DFT results

Formula	Space group	Case	Functional	Density of states N(E) averaged over approximately E<sub>F</sub> ± 0.4 eV [states/eV per atom]	Total energy per atom referenced to zero strain [meV per atom]	Average in-plane stress (σ<sub>xx</sub> + σ<sub>yy</sub>)/2 (tensile > 0) [GPa]
Pd<sub>3</sub>Ni<sub>3</sub>Ag<sub>2</sub>AuSn<sub>6</sub>	No. 146	under biaxial strain of +2% in the (10-10) plane	HSE06 hybrid DFT	0.273	7.060	3.123